DFT results

Q: What does PBEsol+DMFT give for TiSe2 in R3m?
A: The largest lasting magnetic moment of any d shell in the paramagnetic regime is 0.073 Bohr magnetons, the largest instantaneous d-shell magnetic moment is 1.471 Bohr magnetons and the m*/m_band is 1.090.